Ba5(AsO4)3F apatite
functional: an optimally tuned hybrid (PBE-based, with a spin-orbit correction)
computed energy difference ΔEg between the smallest direct and fundamental band gaps using the optimally tuned (OT) hybrid: 0.05 eV